Relaxed structures from a DFT study of C on N's site next to O on N's site in BN (P63/mmc); at the measured lattice

They can include metastable forms, forms that only their symmetry keeps from distorting, and reference structures, such as a clean host or a free molecule. Many lattices were held, and may come from another functional. Learned potentials proposed many of the starting structures, and made any amorphous part.

A supercell with the defect (84 B, 1 C, 82 N and 1 O atoms, charge +1, net moment 1 μB), relaxed in HSE06:
168
Lattice="-8.764 6.5056 -6.661 -8.764 6.5056 6.661 8.764 6.5056 -6.661" pbc="T T T"
C -0.006 11.564 -11.663
B -1.305 12.332 -11.661
N -1.273 13.759 -11.658
N -2.506 10.113 -8.353
N -0.003 10.113 -8.357
B -6.263 9.39 -8.326
B -3.76 9.39 -8.335
B -1.255 9.39 -8.34
B 1.252 9.39 -8.34
B 3.755 9.39 -8.331
N -5.01 10.113 -8.332
N 2.501 10.113 -8.339
B -5.01 11.559 -8.328
B -2.507 11.561 -8.337
B -0.002 11.561 -8.343
N -6.262 12.281 -8.323
N -3.758 12.282 -8.333
N -1.255 12.282 -8.342
B -6.261 13.727 -8.321
B -3.758 13.728 -8.327
B -1.254 13.729 -8.332
N -5.01 14.45 -8.321
N -2.506 14.451 -8.329
B -5.009 15.896 -8.32
N -6.263 16.618 -8.313
N -6.226 5.071 -4.997
N -3.738 5.068 -4.995
N -1.245 5.068 -4.995
N 1.25 5.068 -4.995
N 3.743 5.065 -4.996
N 6.236 5.06 -5
B -7.45 5.819 -4.997
B -4.977 5.796 -4.995
B -2.49 5.793 -4.995
B 0.001 5.793 -4.995
B 2.491 5.794 -4.995
B 4.977 5.795 -4.997
N -4.994 7.241 -4.994
N -2.495 7.239 -4.995
N 0.002 7.239 -4.995
N 2.499 7.237 -4.995
N 4.998 7.235 -4.996
N -7.49 7.252 -4.995
B -8.76 7.958 -4.995
B -6.239 7.973 -4.994
B -3.743 7.964 -4.994
B -1.247 7.963 -4.994
B 1.249 7.963 -4.995
B 3.746 7.961 -4.995
B 6.242 7.973 -4.996
N -8.763 9.399 -4.995
N -6.25 9.413 -4.994
N -3.748 9.408 -4.994
N -1.248 9.409 -4.994
N 1.252 9.408 -4.995
N 3.752 9.406 -4.995
B -10.018 10.118 -4.995
B -7.507 10.121 -4.995
B -4.997 10.13 -4.995
B -2.498 10.132 -4.994
B 0.002 10.132 -4.995
B 2.501 10.129 -4.995
N -10.018 11.566 -4.996
N -7.511 11.568 -4.996
N -5.001 11.573 -4.995
N -2.5 11.577 -4.995
N 0.002 11.577 -4.995
B -8.764 12.274 -4.997
B -6.252 12.282 -4.996
B -3.749 12.298 -4.995
B -1.249 12.3 -4.995
N -8.768 13.735 -4.999
N -6.254 13.728 -4.997
N -3.753 13.744 -4.996
N -1.249 13.744 -4.995
B -10.023 14.395 -5.002
B -7.495 14.43 -4.999
B -5 14.461 -4.996
B -2.499 14.467 -4.995
O -10.028 15.867 -5.007
N -7.512 15.873 -5.001
N -5.007 15.909 -4.997
B -8.725 16.579 -5.004
B -6.244 16.636 -4.998
B -2.506 2.885 -1.664
B -0.002 2.885 -1.661
N -3.759 3.608 -1.666
N -1.254 3.608 -1.66
N 1.25 3.607 -1.662
B -6.262 5.054 -1.673
B -3.759 5.053 -1.666
B -1.254 5.053 -1.661
B 1.25 5.052 -1.662
N -7.514 5.776 -1.677
N -5.011 5.776 -1.667
N -2.507 5.776 -1.658
N -0.002 5.776 -1.656
B -7.515 7.223 -1.671
B -5.012 7.221 -1.665
B -2.508 7.22 -1.658
B -0.001 7.22 -1.656
N -8.766 7.945 -1.672
N -6.262 7.945 -1.666
N -3.759 7.944 -1.655
N 1.25 7.944 -1.651
B -11.27 9.391 -1.665
B -8.766 9.391 -1.668
B -6.263 9.39 -1.665
B -3.76 9.39 -1.658
B -1.255 9.39 -1.655
B 1.252 9.39 -1.653
N -12.523 10.113 -1.662
N -10.018 10.113 -1.668
N -7.514 10.113 -1.667
N -5.01 10.113 -1.659
B -15.026 11.559 -1.657
B -12.523 11.558 -1.664
B -10.019 11.558 -1.668
B -7.514 11.558 -1.667
B -5.01 11.559 -1.663
B -2.507 11.561 -1.656
B -0.002 11.561 -1.651
N -13.775 12.281 -1.662
N -11.271 12.282 -1.671
N -8.766 12.282 -1.674
N -6.262 12.281 -1.667
N -3.758 12.282 -1.658
N -1.255 12.282 -1.651
B -13.776 13.727 -1.665
B -11.272 13.726 -1.674
B -8.765 13.726 -1.676
B -6.261 13.727 -1.67
B -3.758 13.728 -1.664
B -1.254 13.729 -1.659
N -12.523 14.45 -1.676
N -7.514 14.45 -1.681
N -15.027 14.45 -1.664
N -10.018 14.45 -1.691
N -5.01 14.45 -1.669
N -2.506 14.45 -1.661
N -1.254 7.945 -1.641
N -2.506 10.113 -1.641
N -0.003 10.113 -1.638
N -2.513 2.905 1.666
B -3.764 3.622 1.666
N -6.26 5.07 1.665
N -3.759 5.068 1.664
B -7.512 5.793 1.666
B -5.012 5.788 1.664
B -2.508 5.77 1.663
N -7.51 7.238 1.665
N -5.007 7.237 1.663
N -2.506 7.231 1.661
B -3.766 7.948 1.662
B -8.763 7.961 1.665
B -6.264 7.96 1.664
N -11.264 9.406 1.666
N -8.761 9.406 1.665
N -6.257 9.405 1.664
N -3.746 9.399 1.661
B -12.511 10.13 1.665
B -10.012 10.129 1.666
B -7.514 10.129 1.665
B -5.019 10.131 1.663
B -2.546 10.144 1.659
N -7.515 5.776 5.007
B -7.515 7.223 5.002
N -8.766 7.945 5.004
